First-principles data

1. Ga2Sb2Te5 [C2/m]: rev-vdW-DF2 ρ 6.33 g/cm3, energy above the lowest-energy combination of other phases 76 meV atom⁻¹, density of states at the Fermi energy 0.38 per eV per atom
2. La2Ni2Zn [Immm]: BEEF-vdW ρ 7.18 g/cm3, density of states at the Fermi energy 0.92 per eV per atom
3. BaMg2Si2O7 [Cmcm]: r2SCAN+rVV10 ρ 3.53 g/cm3, energy above the lowest-energy combination of other phases 22 meV atom⁻¹, cohesive energy (E_coh) 6.13 eV atom⁻¹
4. BaPd2SnSb [P21/m]: DFT (r2SCAN) ρ 8.05 g/cm3, energy above the lowest-energy combination of other phases -11 meV atom⁻¹, cohesive energy (E_coh) 4.04 eV atom⁻¹, density of states at the Fermi energy 0.51 per eV per atom
5. MnCo3Al4 [I4/mmm]: DFT (r2SCAN) ρ 5.92 g/cm3, energy above the lowest-energy combination of other phases 71 meV atom⁻¹, cohesive energy (E_coh) 4.38 eV atom⁻¹, density of states at the Fermi energy 0.33 per eV per atom
6. hcp yttrium [P63/mmc], no spin: r2SCAN+rVV10 ρ 4.47 g/cm3, cohesive energy (E_coh) 4.30 eV atom⁻¹, density of states at the Fermi energy 1.786 per eV per atom; vs lab value: Y (P63/mmc): density 4.47 g/cm³, cohesive energy 424.7 kJ/mol (enthalpy of sublimation)
7. ZnSbO2Cl [P21/c]: r2SCAN+rVV10 ρ 4.54 g/cm3, energy above the lowest-energy combination of other phases 37 meV atom⁻¹, cohesive energy (E_coh) 3.77 eV atom⁻¹
8. scheelite-type SrMoO4 [I41/a]: r2SCAN+rVV10 ρ 4.76 g/cm3, energy above the lowest-energy combination of other phases -245 meV atom⁻¹, cohesive energy (E_coh) 6.01 eV atom⁻¹; vs lab value: density 4.662 g/cm³ (298 K)
9. Nb6PdPt [Pm-3]: DFT (r2SCAN) ρ 10.30 g/cm3, energy above the lowest-energy combination of other phases 24 meV atom⁻¹, cohesive energy (E_coh) 6.36 eV atom⁻¹, density of states at the Fermi energy 1.06 per eV per atom
10. Mg3SeS2 [Cc]: DFT (r2SCAN) ρ 2.51 g/cm3, energy above the lowest-energy combination of other phases 27 meV atom⁻¹, cohesive energy (E_coh) 3.84 eV atom⁻¹
11. MgSi [P21/m]: DFT (r2SCAN) ρ 2.30 g/cm3, energy above the lowest-energy combination of other phases 120 meV atom⁻¹, cohesive energy (E_coh) 3.22 eV atom⁻¹, density of states at the Fermi energy 0.21 per eV per atom
12. CaP3 [C2/m]: r2SCAN+rVV10 ρ 2.77 g/cm3, energy above the lowest-energy combination of other phases -34 meV atom⁻¹, cohesive energy (E_coh) 3.98 eV atom⁻¹, density of states at the Fermi energy 0.02 per eV per atom
13. Bi3InTa4O16 [P1]: r2SCAN+rVV10 ρ 9.16 g/cm3, energy above the lowest-energy combination of other phases 25 meV atom⁻¹, cohesive energy (E_coh) 6.18 eV atom⁻¹
14. Ca3Al2N4 [P212121]: DFT (r2SCAN) ρ 3.12 g/cm3, energy above the lowest-energy combination of other phases -14 meV atom⁻¹, cohesive energy (E_coh) 4.96 eV atom⁻¹; vs lab value: Ca3Al2N4 (monoclinic, first polymorph): density 3.097 g/cm³ (single crystal, calculated from X-ray cell)
15. MgIn2GeN4 [I-42m]: r2SCAN+rVV10 ρ 5.88 g/cm3, energy above the lowest-energy combination of other phases 39 meV atom⁻¹, cohesive energy (E_coh) 4.23 eV atom⁻¹
16. ordered In0.5Al0.5N [Pna21]: DFT (r2SCAN) ρ 5.55 g/cm3, energy above the lowest-energy combination of other phases 14 meV atom⁻¹, cohesive energy (E_coh) 4.74 eV atom⁻¹
17. LiSiF5 [P-1]: r2SCAN+rVV10 ρ 2.98 g/cm3, energy above the lowest-energy combination of other phases 31 meV atom⁻¹, cohesive energy (E_coh) 4.94 eV atom⁻¹
18. La4WSi5O18 [P1], no spin: DFT (r2SCAN) ρ 4.93 g/cm3, cohesive energy (E_coh) 6.66 eV atom⁻¹
19. Ba7CaW16O48 [C2/m]: r2SCAN+U ρ 7.09 g/cm3, energy above the lowest-energy combination of other phases 77 meV atom⁻¹
20. Ag2BeSnS4 [I-42m]: DFT (r2SCAN) ρ 4.63 g/cm3, energy above the lowest-energy combination of other phases 36 meV atom⁻¹, cohesive energy (E_coh) 3.59 eV atom⁻¹
21. pyrochlore bismuth tin oxide: r2SCAN+rVV10 ρ 8.55 g/cm3, energy above the lowest-energy combination of other phases 17 meV atom⁻¹, cohesive energy (E_coh) 4.56 eV atom⁻¹
22. BaZn12 [I4/mmm]: DFT (r2SCAN) ρ 7.07 g/cm3, energy above the lowest-energy combination of other phases 109 meV atom⁻¹, cohesive energy (E_coh) 1.62 eV atom⁻¹, density of states at the Fermi energy 0.27 per eV per atom
23. Sc5Co2Ir [I4/mcm]: DFT (r2SCAN) ρ 6.03 g/cm3, energy above the lowest-energy combination of other phases 66 meV atom⁻¹, cohesive energy (E_coh) 5.02 eV atom⁻¹, density of states at the Fermi energy 0.64 per eV per atom
24. Bi4As2S3 [P-3m1]: r2SCAN+rVV10 ρ 7.57 g/cm3, energy above the lowest-energy combination of other phases 60 meV atom⁻¹, cohesive energy (E_coh) 3.05 eV atom⁻¹